Within RPBE//r2SCAN+rVV10, the reaction O-Zr(NEtMe)3* + H2S → O-Zr(NEtMe)2(SH)* + HNEtMe (co-reactant's ligand exchange; following O-H* + Zr(NEtMe)4 → O-Zr(NEtMe)3* + HNEtMe; the grafted Zr is bonded to one O and one OH of the surface) on SiO2(101) (α-cristobalite, 4.9 single silanols/nm²) (1.63 nm² cell) (remark: r2SCAN+rVV10 missed its lab check on barriers) is found to have an activation energy (from an intermediate) of 0.73 eV, a barrier height measured from the separated reactants of 0.34 eV, an E_a,rev from an intermediate of 1.09 eV and a largest energy rise from any state to any later state along the reaction coordinate, including product desorption of 0.73 eV.
the dissociation step Co(CO)3(NO)(ad) → Co(CO)2(NO)(ad) + CO(ad) on Al/Co-terminated CoAl(110) precovered with 17.6 × 10¹⁴ Co atoms/cm² (0.91 nm² cell) was studied in harmonic transition-state theory on optB88-vdW//rev-vdW-DF2 (remark: the same calculation in rev-vdW-DF2 missed its lab check on clean surfaces' barriers; it may split as it lands; only an estimate, as no saddle converged; may be too fast, as any rise to the separated fragments isn't counted; further bonds break past the saddle), where its log10 of the rate constant of the forward reaction in s⁻¹ at 200 °C equals 9.5, its log10 of the rate constant of the forward reaction in s⁻¹ at 300 °C equals 10.0 and its log10 of the rate constant of the forward reaction in s⁻¹ at 400 °C equals 10.5.
A Cl–C defect pair (ClC–CSi) in 4H-SiC (No. 186) (4H polytype, charge +2, spin 1/2, on the hexagonal site of Si and the quasi-cubic site of C, about Cs symmetry, nucleus: Cl with 3 Si at 2.22 to 2.27 Å and 1 C at 2.53 Å, part of the defect, 2.53 Å from the atom with the most spin) was studied in r2SCAN on HSE06 geometries, where its C_Q(³⁵Cl) equals 25.1 MHz and its integrated spin magnetization in the atom's Voronoi volume equals 0.023 electrons.
Within transition-state theory on RPBE//r2SCAN+rVV10, the reaction GeH4(g) → GeH3* + H* (dissociative adsorption; GeH3 goes to the In atom and H to the N atom) at two bonded surface atoms (bare In and bare N) on bare InN(10-10) surface (1.61 nm² cell) (remark: r2SCAN+rVV10 missed its lab check on barriers; the saddle may be that of another motion) is found to have a lg(r/s⁻¹) per free surface site, gas → TS, 1 Torr, 400 °C of 0.3, a lg(r/s⁻¹) per free surface site, gas → TS, 1 Torr, 550 °C of 0.9, a lg(r/s⁻¹) per free surface site, gas → TS, 1 Torr, 700 °C of 1.3, a log10 of the rate constant in s⁻¹ from an intermediate at 400 °C of 4.1, a log10 of the rate constant in s⁻¹ from an intermediate at 550 °C of 5.7 and a log10 of the rate constant in s⁻¹ from an intermediate at 700 °C of 6.8.